- Ti2Nb3Mo3 (Pmm2), +2.4% biaxial strain in the (010) plane, other dimensions held: r2SCAN meta-GGA mean density of states in a window of roughly ±0.2 eV centred on EF 1.258 states/eV per atom, strain-induced change in total energy 21.59 meV atom⁻¹, average in-plane stress (tensile positive) 8.700 GPa
- tetragonal Sn2Mg3As2O2 (I4/mmm): WC V/N 18.0 Å3/atom
- monoclinic Ag4CuInSn2 (Pm), -3% (010) biaxial strain: PET-OMat-S (machine-learned potential) V/N 19.6 Å3/atom
- rhombohedral MoSeTe (R3m), [1-100]–[11-20] shear strain: +6.75%: PBE+D3(BJ) strain-induced change in total energy 18.84 meV atom⁻¹, stress in shear 4.052 GPa
- cubic K3Sb, P = 3 GPa: r2SCAN meta-GGA (remark: doubtful) hole conductivity effective mass (directional harmonic mean) 1.000 m_e
- Ge3Si3N8 (C2), +2.4% uniaxial strain along [001]: DFT (PBEsol) lowest Γ-point phonon frequency excluding acoustic modes (imaginary reported as negative) 176.8 cm^-1, direction-averaged optical dielectric constant 5.261
- rhombohedral InLuO3 (R32): MACE-MPA-0+D3(BJ) (machine-learned potential) lowest Γ-point phonon frequency excluding acoustic modes (imaginary reported as negative) 115.6 cm^-1
- orthorhombic ordered Si0.75Ge0.25O2 (Pmmm), uniaxial strain ε = +1% along [100]: r2SCAN meta-GGA CBM effective mass 0.44 m_e
- trigonal ordered Ge0.5Sn0.5Ta2C2 (P3m1), [11-20]–[1-100] shear strain: +1.12%: DFT (PBEsol) mean density of states in a window of roughly ±0.2 eV centred on EF 0.302 states/eV per atom, strain-induced change in total energy 0.089 meV atom⁻¹, stress in shear 0.136 GPa
- tetragonal In2GaSb3 (I-4m2): DFT (PBE) (remark: without LO-TO splitting) highest optical phonon frequency at Γ 192 cm^-1
- cubic AuBe (P213): DFT (PBE) E_form -0.12 eV atom⁻¹
- SrMgF4 (P4/mmm): GW (G0W0@PBE) calculated lowest direct band-gap energy E_dir 9.204 eV